Simulation summary

HSE03 predicts that the (11-20) surface of MgCuAs (P3m1) (6.2 Å film) has an ionization potential of 4.67 eV.
HSE06 hybrid DFT gives the ordered GaP0.2Sb0.8(100) surface (Imm2) (8.5 Å thin film) an ionization potential of 5.07 eV.
GAM predicts that the BaZnO2(100) surface (Pna21) (15.8 Å thin film) has an ionization potential of 2.87 eV.
r2SCAN meta-GGA gives the (100) surface of CaAl2Te4 (I422) (12.0 Å film) an ionization potential of 5.88 eV.
DFT-LDA predicts that a slab cut parallel to the (10-10) plane of Rb2NaRhBr6 (about 13 Å thick, orientation given in the ordered crystal's axes, with thallium in place of the outermost rubidium) has an ionization potential of 6.01 eV.
TASK predicts that the imiterite Ag2HgS2(100) surface (11.6 Å thin film) has an ionization potential of 5.62 eV.
vdW-DF-cx predicts that the CaSbO4(110) surface (P-1) (11.4 Å thin film) has an ionization potential of 6.20 eV.
HSE06 hybrid DFT gives the (110) surface of Rb3RhH6 (Fm-3m) (6.1 Å film) an ionization potential of 4.10 eV.
HSE06 hybrid DFT predicts that an isolated sheet of PtS2 (Pbca) (1L nanosheet) has an ionization potential of 6.30 eV.
r2SCAN meta-GGA gives a slab cut parallel to the (100) plane of LaAgAsF (about 8 Å thick, orientation given in the ordered crystal's axes, with chlorine in place of the outermost fluorine) an ionization potential of 4.16 eV.
r2SCAN meta-GGA predicts that the BaAg2SiSe2Te2(110) surface (Fmm2) (7.3 Å thin film) has an ionization potential of 5.28 eV.
HSE06 hybrid DFT gives the In3Al2P4Sb(11-20) surface (R3m) (4.1 Å thin film) an ionization potential of 5.91 eV.
HSE06 hybrid DFT gives the Rb2LiAlH6(110) surface (Fm-3m) (11.3 Å thin film) an ionization potential of 4.91 eV.
PBEsol+D3(BJ) gives an isolated sheet of Sn2Ge2S3Se5 (Pm) (1L nanosheet) (remark: doubtful) an ionization potential of 6.08 eV.
r2SCAN+rVV10 predicts that the Pb3Sn2S4Se(100) surface (I4mm) (8.3 Å thin film) (remark: doubtful: the cells may differ in a second way, such as a distortion that only some of them made, so their differences needn't come from the stated change) has an ionization potential of 4.47 eV.
rVV10 gives the NaSrAs(110) surface (F-43m) (10.1 Å thin film) an ionization potential of 3.74 eV.